Q: What does r²SCAN+rVV10 give for Cs$_{6}$SnO (space group C2/m, No. 12)?
A: The formation energy from the elements is -0.54 eV/atom.

Q: What does r²SCAN+rVV10 give for LiGdHg10Se4S8 (space group Pc)?
A: The formation energy from the elements is -0.46 eV/atom.

Q: What does r²SCAN+U+rVV10 give for CuGe$_{2}$O$_{5}$ (space group P2$_{1}$/m, No. 11)?
A: The formation energy from the elements is -1.56 eV/atom.

Q: What does r2SCAN give for Hf$_{2}$Ta$_{2}$Pb$_{2}$C$_{3}$ (space group R$\bar{3}$m, No. 166)?
A: The formation energy from the elements is -0.58 eV/atom.